DFT results

rhombohedral Ga₅N₂P₂Sb [R3m, no. 160]; r2SCAN+SOC (remark: doubtful: it includes the strain energy of another functional's geometry); enthalpy of formation -0.13 eV per atom
monoclinic Ba₂SiSe₃S [P2₁, no. 4]; DFT-PBEsol; enthalpy of formation -1.53 eV per atom
tetragonal MnRu₅Ga₄ [P4/mmm, no. 123]; PET-OMat-S (machine-learned potential); enthalpy of formation -0.23 eV per atom
monoclinic KRuO₃ [P2₁/c, no. 14]; MACE-MPA-0 (machine-learned potential); enthalpy of formation -1.36 eV per atom